Simulation summary

Ba3SrLa8F32 (space group P1) / PBE0 / V/N 14.6 Å³ per atom
Sc6As5Te (space group C2/m) / r2SCAN+rVV10 / V/N 21.1 Å³ per atom
AgSi31 (space group Cm) / r2SCAN meta-GGA / V/N 20.2 Å³ per atom
Mg4HgS5 (space group Cmc2_1) / r2SCAN meta-GGA / V/N 23.3 Å³ per atom
Sn3S4 (space group R-3m) / r2SCAN+rVV10 / V/N 23.5 Å³ per atom
Ca2SeS (space group I-42d) / r2SCAN+rVV10 / V/N 32.7 Å³ per atom
La3Hg (space group P63/mmc) / GGA-PBEsol / V/N 29.7 Å³ per atom
Tm3Ru2Cd (space group P4/mmm) / r2SCAN meta-GGA / V/N 20.7 Å³ per atom
Bi7RhSb24Se48 (space group Cm) / r2SCAN+rVV10 / V/N 28.3 Å³ per atom
UH3CPO5 (space group P-1) / r2SCAN+rVV10 / V/N 13.3 Å³ per atom
perovskite GdGaO3 / r2SCAN meta-GGA / V/N 11.2 Å³ per atom
LuCuO3 (space group Pnma) / r2SCAN+U / V/N 10.9 Å³ per atom